First-principles data

AlN (wurtzite), Mg content 16.7% and Si content 16.7% of cation sites, (0001) film at +2% biaxial strain, one quasi-random Al32Mg8Si8N48 cell, uniform polarization reversal through the layered hexagonal structure
functional: DFT-LDA
remark: not checked against measurements
ΔE_sw (switching barrier): 262.8 meV per formula unit
energy difference between the reversed and initial states at fixed dopant positions: 0.7 meV per formula unit
P_s along c (ΔP/2): 125.5 μC cm⁻²

GaN (wurtzite), Ca content 16.7% and Zr content 16.7% of cation sites, (0001) film at 0% biaxial strain, one quasi-random Ga32Ca8Zr8N48 cell, uniform polarization reversal through the layered hexagonal structure
functional: r2SCAN meta-GGA
remark: not checked against measurements
ΔE_sw (switching barrier): 328.6 meV per formula unit
energy difference between the reversed and initial states at fixed dopant positions: -2.4 meV per formula unit
P_s along c (ΔP/2): 112.9 μC cm⁻²

wurtzite ZnO doped with Ce (4.17% of cation sites), charge-compensated by cation vacancies (4.17% of cation sites), stress-free, one quasi-random Zn44Ce2O48 cell, uniform polarization reversal through the layered hexagonal structure
functional: DFT-LDA
remark: not checked against measurements; includes an atom's hop to another site
ΔE_sw (switching barrier): 130.4 meV per formula unit
energy difference between the reversed and initial states at fixed dopant positions: 11.1 meV per formula unit
P_s along c (ΔP/2): 91.4 μC cm⁻²

vacancy-compensated Sc-doped Pca2₁ Hf0.75Zr0.25O2, Sc on 12.5% of cation sites and vacancies on 3.12% of O sites, stress-free, one quasi-random Hf21Zr7Sc4O62 cell, uniform polarization reversal with the polar and spacer layers swapping roles
functional: HSE06 on r2SCAN+rVV10 geometries
remark: not checked against measurements
ΔE_sw (switching barrier): 39.5 meV per formula unit

vacancy-compensated Gd-doped Pca2₁ HfO2, Gd on 12.5% of cation sites and vacancies on 3.12% of O sites, (111) film at -2% biaxial strain, one quasi-random Hf28Gd4O62 cell, lowest unconstrained path found for polarization reversal in 32 formula units
functional: DFT (PBEsol)
remark: not checked against measurements
ΔE_sw (switching barrier): 50.3 meV per formula unit

polar orthorhombic (Pca21) Hf0.5Zr0.5O2, (011) film at 0% biaxial strain, one quasi-random Hf16Zr16O64 cell, uniform polarization reversal through the tetragonal structure
functional: DFT-LDA
remark: not checked against measurements
ΔE_sw (switching barrier): 60.2 meV per formula unit
P_s along c (ΔP/2): 56.6 μC cm⁻²

vacancy-compensated Y-doped Pca2₁ HfO2, Y on 6.25% of cation sites and vacancies on 1.56% of O sites, (001) film at +2% biaxial strain, one quasi-random Hf30Y2O63 cell, lowest unconstrained path found for polarization reversal in 32 formula units
functional: r2SCAN+rVV10
remark: not checked against measurements; the path passes a structure below both polar states; the saddle is unconfirmed; its saddle is one of uniform reversal
ΔE_sw (switching barrier): 9.5 meV per formula unit

vacancy-compensated Gd-doped Pca2₁ HfO2, Gd on 6.25% of cation sites and vacancies on 1.56% of O sites, (001) film at -2% biaxial strain, one quasi-random Hf30Gd2O63 cell, uniform polarization reversal with oxygen crossing the cation planes, through Pbcm
functional: HSE06 on r2SCAN+rVV10 geometries
remark: not checked against measurements
ΔE_sw (switching barrier): 160.1 meV per formula unit

wurtzite AlN with oxygen substituted on 6.25% of anion sites and a compensating cation-vacancy concentration of 2.08% of cation sites, (0001) film at +3% biaxial strain, Al47N45O3 cell, lowest unconstrained path found for polarization reversal in 48 formula units
functional: HSE06 on r2SCAN+rVV10 geometries
remark: not checked against measurements
ΔE_sw (switching barrier): 68.5 meV per formula unit

polar orthorhombic (Pca21) HfO2 with Ca on 3.12% of the cation sites and Mo on 3.12% of the cation sites, stress-free, one quasi-random Hf30CaMoO64 cell, uniform polarization reversal with the polar and spacer layers swapping roles
functional: DFT (PBEsol)
remark: not checked against measurements; another path to the same state is lower
ΔE_sw (switching barrier): 73.0 meV per formula unit

polar orthorhombic (Pca21) ZrO2 with In on 6.25% of the cation sites and compensating vacancies on 1.56% of the O sites, (001) film at 0% biaxial strain, one quasi-random Zr30In2O63 cell, uniform polarization reversal with oxygen crossing the cation planes, through Pbcm
functional: DFT-LDA
remark: not checked against measurements
ΔE_sw (switching barrier): 148.7 meV per formula unit
energy difference between the reversed and initial states at fixed dopant positions: 11.9 meV per formula unit
P_s along c (ΔP/2): 67.1 μC cm⁻²

vacancy-compensated Be-doped Pca2₁ Hf0.5Zr0.5O2, Be on 3.12% of cation sites and vacancies on 1.56% of O sites, (111) film at -2% biaxial strain, one quasi-random Zr16Hf15BeO63 cell, uniform polarization reversal with oxygen crossing the cation planes, through Pbcm
functional: DFT-LDA
remark: not checked against measurements
ΔE_sw (switching barrier): 122.7 meV per formula unit
energy difference between the reversed and initial states at fixed dopant positions: 5.3 meV per formula unit
P_s along c (ΔP/2): 63.0 μC cm⁻²

polar orthorhombic (Pca21) HfO2 with Ca on 3.12% of the cation sites and Nb on 6.25% of the cation sites, stress-free, one quasi-random Hf29Nb2CaO64 cell, uniform polarization reversal with oxygen crossing the cation planes, through Pbcm
functional: r2SCAN meta-GGA
remark: not checked against measurements
ΔE_sw (switching barrier): 171.7 meV per formula unit
energy difference between the reversed and initial states at fixed dopant positions: -0.8 meV per formula unit
P_s along c (ΔP/2): 69.1 μC cm⁻²

polar orthorhombic (Pca21) HfO2 with Al on 3.12% of the cation sites and V on 3.12% of the cation sites, stress-free, one quasi-random Hf30AlVO64 cell, uniform polarization reversal with the polar and spacer layers swapping roles
functional: DFT-LDA
remark: not checked against measurements
ΔE_sw (switching barrier): 90.0 meV per formula unit
energy difference between the reversed and initial states at fixed dopant positions: -2.1 meV per formula unit
P_s along c (ΔP/2): 52.0 μC cm⁻²

polar orthorhombic (Pca21) HfO2 with Sc on 9.38% of the cation sites and P on 9.38% of the cation sites, stress-free, one quasi-random Hf26Sc3P3O64 cell, lowest unconstrained path found for polarization reversal in 32 formula units
functional: HSE06 on r2SCAN+rVV10 geometries
remark: not checked against measurements; the saddle is unconfirmed; may be too low
ΔE_sw (switching barrier): 82.0 meV per formula unit

vacancy-compensated Ca-doped Pca2₁ Hf0.5Zr0.5O2, Ca on 6.25% of cation sites and vacancies on 3.12% of O sites, (001) film at +2% biaxial strain, one quasi-random Hf15Zr15Ca2O62 cell, lowest unconstrained path found for polarization reversal in 32 formula units
functional: DFT (PBEsol)
remark: not checked against measurements; its saddle is one of uniform reversal
ΔE_sw (switching barrier): 30.7 meV per formula unit

polar orthorhombic (Pca21) ZrO2 with Ba on 3.12% of the cation sites and Ta on 6.25% of the cation sites, stress-free, one quasi-random Zr29Ta2BaO64 cell, lowest unconstrained path found for polarization reversal in 32 formula units
functional: HSE06 on r2SCAN+rVV10 geometries
remark: not checked against measurements
ΔE_sw (switching barrier): 29.1 meV per formula unit

polar orthorhombic (Pca21) Hf0.5Zr0.5O2 with Tb on 6.25% of the cation sites and compensating vacancies on 1.56% of the O sites, stress-free, one quasi-random Hf15Zr15Tb2O63 cell, uniform polarization reversal with the polar and spacer layers swapping roles
functional: HSE06 on r2SCAN+rVV10 geometries
remark: not checked against measurements
ΔE_sw (switching barrier): 46.2 meV per formula unit

polar orthorhombic (Pca21) HfO2 with La on 6.25% of the cation sites and compensating vacancies on 1.56% of the O sites, (001) film at 0% biaxial strain, one quasi-random Hf30La2O63 cell, lowest unconstrained path found for polarization reversal in 32 formula units
functional: r2SCAN+rVV10
remark: not checked against measurements
ΔE_sw (switching barrier): 38.2 meV per formula unit

AlN (wurtzite), Mg content 8.33% and Si content 8.33% of cation sites, (0001) film at +1% biaxial strain, one quasi-random Al40Mg4Si4N48 cell, lowest unconstrained path found for polarization reversal in 48 formula units
functional: r2SCAN meta-GGA
remark: not checked against measurements
ΔE_sw (switching barrier): 80.0 meV per formula unit

S-doped wurtzite ZnO (2.08% anion substitution), stress-free, Zn48O47S cell, uniform polarization reversal through the layered hexagonal structure
functional: HSE06 on r2SCAN+rVV10 geometries
remark: not checked against measurements
ΔE_sw (switching barrier): 138.7 meV per formula unit

wurtzite Al0.75Sc0.25N with Zn on 2.08% of the cation sites and Zr on 2.08% of the cation sites, stress-free, one quasi-random Al34Sc12ZrZnN48 cell, lowest unconstrained path found for polarization reversal in 48 formula units
functional: DFT-LDA
remark: not checked against measurements
ΔE_sw (switching barrier): 70.1 meV per formula unit

vacancy-compensated Sr-doped Pca2₁ HfO2, Sr on 3.12% of cation sites and vacancies on 1.56% of O sites, (001) film at +2% biaxial strain, one quasi-random Hf31SrO63 cell, uniform polarization reversal with oxygen crossing the cation planes, through Pbcm
functional: r2SCAN+rVV10
remark: not checked against measurements
ΔE_sw (switching barrier): 164.9 meV per formula unit
energy difference between the reversed and initial states at fixed dopant positions: 0.0 meV per formula unit
P_s along c (ΔP/2): 68.9 μC cm⁻²

wurtzite Al0.75Sc0.25N with O on 6.25% of the anion sites and compensating vacancies on 2.08% of the cation sites, (0001) film at 0% biaxial strain, one quasi-random Al35Sc12N45O3 cell, lowest unconstrained path found for polarization reversal in 48 formula units
functional: HSE06 on r2SCAN+rVV10 geometries
remark: not checked against measurements
ΔE_sw (switching barrier): 69.9 meV per formula unit

polar orthorhombic (Pca21) ZrO2, (101) film at +1% biaxial strain, uniform polarization reversal with the polar and spacer layers swapping roles
functional: r2SCAN+rVV10
remark: not checked against measurements; another path to the same state is lower
ΔE_sw (switching barrier): 86.9 meV per formula unit

polar orthorhombic (Pca21) ZrO2 with La on 6.25% of the cation sites and compensating vacancies on 1.56% of the O sites, (111) film at 0% biaxial strain, one quasi-random Zr30La2O63 cell, uniform polarization reversal through the tetragonal structure
functional: HSE06 on r2SCAN+rVV10 geometries
remark: not checked against measurements
ΔE_sw (switching barrier): 45.3 meV per formula unit

AlN (wurtzite), Sr content 8.33% and Ge content 8.33% of cation sites, stress-free, one quasi-random Al40Sr4Ge4N48 cell, lowest unconstrained path found for polarization reversal in 48 formula units
functional: r2SCAN+rVV10
remark: not checked against measurements
ΔE_sw (switching barrier): 80.4 meV per formula unit

vacancy-compensated Ga-doped Pca2₁ ZrO2, Ga on 6.25% of cation sites and vacancies on 1.56% of O sites, (001) film at -2% biaxial strain, one quasi-random Zr30Ga2O63 cell, uniform polarization reversal through the tetragonal structure
functional: DFT-LDA
remark: not checked against measurements
ΔE_sw (switching barrier): 45.2 meV per formula unit
energy difference between the reversed and initial states at fixed dopant positions: 41.9 meV per formula unit
P_s along c (ΔP/2): 51.7 μC cm⁻²

vacancy-compensated Tb-doped Pca2₁ HfO2, Tb on 12.5% of cation sites and vacancies on 3.12% of O sites, stress-free, one quasi-random Hf28Tb4O62 cell, uniform polarization reversal through the tetragonal structure
functional: r2SCAN+rVV10
remark: not checked against measurements
ΔE_sw (switching barrier): 42.1 meV per formula unit
energy difference between the reversed and initial states at fixed dopant positions: 38.5 meV per formula unit
P_s along c (ΔP/2): 37.2 μC cm⁻²

wurtzite ZnO doped with Al (4.17% of cation sites), charge-compensated by cation vacancies (2.08% of cation sites), stress-free, one quasi-random Zn45Al2O48 cell, uniform polarization reversal through the layered hexagonal structure
functional: r2SCAN meta-GGA
remark: not checked against measurements
ΔE_sw (switching barrier): 105.0 meV per formula unit
energy difference between the reversed and initial states at fixed dopant positions: 0.2 meV per formula unit

wurtzite ZnS with 33.3% Cd on the cation sublattice, stress-free, one quasi-random Zn32Cd16S48 cell, uniform polarization reversal through the layered hexagonal structure
functional: DFT (PBEsol)
remark: not checked against measurements
ΔE_sw (switching barrier): 286.8 meV per formula unit
energy difference between the reversed and initial states at fixed dopant positions: 0.1 meV per formula unit
P_s along c (ΔP/2): 60.5 μC cm⁻²

vacancy-compensated Y-doped Pca2₁ HfO2, Y on 12.5% of cation sites and vacancies on 3.12% of O sites, (001) film at -2% biaxial strain, one quasi-random Hf28Y4O62 cell, uniform polarization reversal through the tetragonal structure
functional: r2SCAN+rVV10
remark: not checked against measurements
ΔE_sw (switching barrier): 41.5 meV per formula unit
energy difference between the reversed and initial states at fixed dopant positions: 38.1 meV per formula unit
P_s along c (ΔP/2): 40.8 μC cm⁻²